| compound | space group | functional | magnetization M [μB/atom] |
|---|---|---|---|
| TlBa6Sr6(O2)13 | P-1 | r2SCAN meta-GGA | 0.00 |